Compound; Space group; Functional; Result
Ca3Al2Sb4; Pnnm; r2SCAN+rVV10; "electron density-of-states effective mass 0.53 m_0; conduction-band effective DOS at 300 K 9.7e+18 cm⁻³; energy of the next conduction band above the lowest one 0.05 eV; hole effective mass 0.23 m_0; hole DOS effective mass 0.27 m_0; N_V (300 K) 3.5e+18 cm⁻³"
CsLiPuO3; P21/m; r2SCAN; "electron density-of-states effective mass 10 m_0; conduction-band effective DOS at 300 K 8.1e+20 cm⁻³; spacing of the two lowest conduction bands in the spin channel of the CBM 0.00 eV; energy offset to the CBM of the other spin channel 1.19 eV; hole effective mass 2.4 m_0; hole DOS effective mass 4.4 m_0"
GaZrBr7; Pc; r2SCAN+rVV10; "electron density-of-states effective mass 7.8 m_0; conduction-band effective DOS at 300 K 5.5e+20 cm⁻³; energy of the next conduction band above the lowest one 0.00 eV; hole effective mass 10 m_0; hole DOS effective mass 7.8 m_0; N_V (300 K) 5.5e+20 cm⁻³"
Cs5CaNi4F15; P63/mmc; r2SCAN+U; "electron density-of-states effective mass 15 m_0; conduction-band effective DOS at 300 K 1.5e+21 cm⁻³; spacing of the two lowest conduction bands in the spin channel of the CBM 0.00 eV; energy offset to the CBM of the other spin channel 0.95 eV; hole DOS effective mass 16 m_0; N_V (300 K) 1.6e+21 cm⁻³"
C8H14Cu2N6O5; C2/c; r2SCAN+rVV10; "electron density-of-states effective mass 18 m_0; conduction-band effective DOS at 300 K 2e+21 cm⁻³; spacing of the two lowest conduction bands in the spin channel of the CBM 0.00 eV; hole effective mass 32 m_0; hole DOS effective mass 14 m_0; N_V (300 K) 1.4e+21 cm⁻³"
Ca3MgMnO6; R-3c; r2SCAN+U; "electron density-of-states effective mass 8.8 m_0; conduction-band effective DOS at 300 K 6.6e+20 cm⁻³; spacing of the two lowest conduction bands in the spin channel of the CBM 0.00 eV; hole effective mass 5.5 m_0; hole DOS effective mass 4.5 m_0; N_V (300 K) 2.4e+20 cm⁻³"
K3Cu3Nb2Se8; C2/c; r2SCAN+rVV10; "electron density-of-states effective mass 5.9 m_0; conduction-band effective DOS at 300 K 3.6e+20 cm⁻³; energy of the next conduction band above the lowest one 0.00 eV; hole effective mass 2.4 m_0; hole DOS effective mass 4.7 m_0; N_V (300 K) 2.5e+20 cm⁻³"
Rb2CuIrCl6; P-3m1; r2SCAN+rVV10; "electron density-of-states effective mass 2.9 m_0; conduction-band effective DOS at 300 K 1.2e+20 cm⁻³; energy of the next conduction band above the lowest one 0.41 eV; hole effective mass 20 m_0; hole DOS effective mass 28 m_0; N_V (300 K) 3.8e+21 cm⁻³"